[r2SCAN0] matlockite-type PbBrF: computed smallest direct band-gap energy Eg,dir = 4.47 eV
[HSEsol] zinc-blende ZnS: computed smallest direct band-gap energy Eg,dir = 3.29 eV; vs observed: band gap = 3.67 eV (sphalerite)
[mTASK] PbCrO₄ (space group P2₁/c), on the r2SCAN structure: computed smallest direct band-gap energy Eg,dir = 2.51 eV; vs observed: band gap = 2.3 eV
[PBEsol-1/2] chalcopyrite CdSnP₂ (space group I4̄2d), on the r2SCAN+rVV10 structure: computed smallest direct band-gap energy Eg,dir = 1.25 eV; vs observed: band gap = 1.17 eV (chalcopyrite, 298 K, direct)
[PBE0] AlBr₃ (space group P2₁/c) (remark: it relaxed far from the starting structure): computed smallest direct band-gap energy Eg,dir = 6.37 eV
[SCAN] Sm₂O₃ (space group C2/m) (remark: 4f levels left out): computed smallest direct band-gap energy Eg,dir = 4.41 eV; vs observed: Sm2O3 (B-form, C2/m): optical gap = 5.04 eV (film, 298 K, UV absorption edge)
[DD-RSH-CAM with spin-orbit coupling] beta-K2SO4-type Ba₂SiO₄, on the r2SCAN structure: computed smallest direct band-gap energy Eg,dir = 8.17 eV
[r2SCAN0] monoclinic ZnWO₄: computed smallest direct band-gap energy Eg,dir = 5.64 eV